Ba<sub>2</sub>YAlS<sub>5</sub> [Cmc2<sub>1</sub>, No. 36] / r2SCAN+rVV10 / mean phonon frequency ⟨ω⟩ for Ba atoms 91 cm^-1 / mean phonon frequency ⟨ω⟩ for Y atoms 152 cm^-1 / mean phonon frequency ⟨ω⟩ for Al atoms 311 cm^-1 / mean phonon frequency ⟨ω⟩ for S atoms 224 cm^-1
Na<sub>2</sub>In<sub>2</sub>SiS<sub>6</sub> [Cc, No. 9] / r²SCAN (remark: signs depend on the cell's orientation) / e<sub>11</sub> component of the piezoelectric stress tensor 0.25 C/m2 / e<sub>12</sub> component of the piezoelectric stress tensor -0.04 C/m2 / e<sub>13</sub> component of the piezoelectric stress tensor -0.17 C/m2 / e<sub>15</sub> component of the piezoelectric stress tensor 0.00 C/m2 / e<sub>24</sub> component of the piezoelectric stress tensor 0.12 C/m2 / e<sub>26</sub> component of the piezoelectric stress tensor -0.08 C/m2
hafnium diphosphide [Pnma, No. 62] / r²SCAN / vib. free energy (50 K) 44 meV/atom / vib. free energy (100 K) 41 meV/atom / vib. free energy (200 K) 29 meV/atom / vib. free energy (298 K) 7 meV/atom / vib. free energy (600 K) -102 meV/atom / vib. free energy (1000 K) -305 meV/atom
Nb<sub>2</sub>F<sub>5</sub> [Im-3m, No. 229] / r²SCAN / vib. free energy (50 K) 55 meV/atom / vib. free energy (100 K) 53 meV/atom / vib. free energy (200 K) 43 meV/atom / vib. free energy (298 K) 24 meV/atom / vib. free energy (600 K) -72 meV/atom / vib. free energy (1000 K) -257 meV/atom
Cu<sub>2</sub>HgSiTe<sub>2</sub>S<sub>2</sub> [C2, No. 5], conduction-band electrons / r2SCAN with spin–orbit coupling (remark: The undoped crystal's own electrons and holes change the coefficient by 10 μV/K or more up to 10¹⁸ per cm³ at 600 K and up to 10¹⁹ at 900 K, and the second set's often at heavier doping and lower temperature too. Those values hang on the gap, and on giving electrons and holes the same relaxation time. r2SCAN usually makes a gap too narrow. HSE06 gives these bands a gap of 0.96 eV) / Seebeck coefficient (1e+18 cm⁻³ doping, 600 K) -328 μV K⁻¹ / Seebeck coefficient (1e+19 cm⁻³ doping, 600 K) -225 μV K⁻¹ / Seebeck coefficient (1e+20 cm⁻³ doping, 600 K) -125 μV K⁻¹
Fe2O3 [Pna21] / r2SCAN+U / r.m.s. amplitude of vibration of iron parallel to the a axis at 298 K 0.067 Å / root-mean-square displacement of iron atoms along b at 298 K 0.071 Å / √⟨u_c²⟩ of Fe at 298 K 0.069 Å / r.m.s. amplitude of vibration of oxygen parallel to the a axis at 298 K 0.077 Å / root-mean-square displacement of oxygen atoms along b at 298 K 0.081 Å / √⟨u_c²⟩ of O at 298 K 0.081 Å
Mn<sub>2</sub>O(PO<sub>4</sub>) [Pnma, No. 62] / r2SCAN+U (remark: without LO-TO splitting) / highest Γ-point phonon frequency 1164 cm^-1
Ag<sub>2</sub>CuPS<sub>4</sub> [I-4, No. 82] / r²SCAN (remark: without LO-TO splitting) / highest Γ-point phonon frequency 479 cm^-1
WMoO<sub>6</sub> [R3m, No. 160] / r²SCAN / V/N 14.1 Å³/atom
Tm(SeO<sub>3</sub>)Cl [Pnma, No. 62] / r²SCAN / wavenumber of the highest-lying longitudinal polar phonon 913 cm^-1
WMoO<sub>4</sub> [Cmmm, No. 65], absolute temperature 300 K / r2SCAN+U / v<sub>median</sub> of heat carriers along the axis of largest κ 3.3 km/s / median phonon scattering time for heat-carrying modes in the direction of best heat conduction 16 ps
Li4Ba3Sb4 [Immm] / r2SCAN with spin–orbit coupling (remark: The undoped crystal's own electrons and holes change the coefficient by 10 μV/K or more up to 10²⁰ per cm³ at 300 K, up to 10²⁰ at 600 K and up to 10²⁰ at 900 K, and the second set's often at heavier doping and lower temperature too. Those values, of which some even have their sign reversed, hang on the overlap, and on giving electrons and holes the same relaxation time. r2SCAN can close a real gap. HSE06 gives these bands a gap of 0.02 eV) / Seebeck coefficient along c at zero doping and T = 300 K 170 μV K⁻¹ / Seebeck coefficient along c at zero doping and T = 600 K 202 μV K⁻¹ / Seebeck coefficient along c at zero doping and T = 900 K 211 μV K⁻¹